DFT results

Q: What does r2SCAN+rVV10 give for C₁₀H₆Cl₆HgN₂ (P4̄b2)?
A: The electron density-of-states effective mass is 2.0 mₑ, the electron effective density of states (Nc) at 300 K is 7e+19 cm⁻³, the energy distance from the lowest conduction band to the next is 0.03 eV, the hole effective mass mh* is 4.8 mₑ, the valence-band density-of-states effective mass is 8.7 mₑ and the effective density of states at the valence band edge at 300 K is 6.4e+20 cm⁻³.

Q: What does r2SCAN give for Ca2Pd3Si5 (Ibam)?
A: The spectral width of the hyperbolic regime is 0.00 eV and the average interband contribution to Im(ε) in the 800–2500 nm range is 39.

Q: What does r2SCAN give for NNb₃Ta (P2/m)?
A: The real part of the dielectric function at 633 nm is -1.5 and the imaginary part of the dielectric function at 633 nm is 25.

Q: What does r2SCAN give for Ca2Rh2Sn3 (C2/m)?
A: The shear modulus G is 39.1 GPa, the Young's modulus is 101 GPa, the Poisson ratio (ν) is 0.29, the crystal density is 6.79 g/cm³, the inverse volume compressibility is 75.6 GPa and the AU is 0.80.

Q: What does r2SCAN give for Sc₂Zn (Pnma)?
A: The imaginary dielectric function ε2 (interband only) at 0.5 eV is 46, the imaginary dielectric function ε2 (interband only) at 0.75 eV is 46, the imaginary dielectric function ε2 (interband only) at 1 eV is 43, the imaginary dielectric function ε2 (interband only) at 1.25 eV is 34, the imaginary dielectric function ε2 (interband only) at 1.5 eV is 27 and the imaginary dielectric function ε2 (interband only) at 2 eV is 15.

Task: estimate the r2SCAN result for CS₅Ta₄ (C2/m).
Answer: imaginary dielectric function ε2 (interband only) at 0.5 eV 5.6, imaginary dielectric function ε2 (interband only) at 0.75 eV 5.6, imaginary dielectric function ε2 (interband only) at 1 eV 5.9, imaginary dielectric function ε2 (interband only) at 1.25 eV 7.6, imaginary dielectric function ε2 (interband only) at 1.5 eV 11 and imaginary dielectric function ε2 (interband only) at 2 eV 14

Q: What does r2SCAN shifted to the HSE06 gap give for ternary skutterudite Ge₃Ir₂S₃?
A: The refractive index at 589 nm (E ⊥ c) is 3.81 and the refractive index along the c axis at 589 nm is 3.83.

Q: What does r2SCAN give for alpha-C₂Th (C2/c)?
A: The plasma frequency ωp is 5.71 eV, the rms electron group velocity at EF is 7.70 ×10⁵ m/s, the bulk resistivity × electron mean free path is 11.9 ×10⁻¹⁶ Ω m², the lowest plasma frequency ωp is 3.71 eV, the maximum plasma energy ħω_p is 6.73 eV and the resistivity × MFP along the best axis is 8.68 ×10⁻¹⁶ Ω m².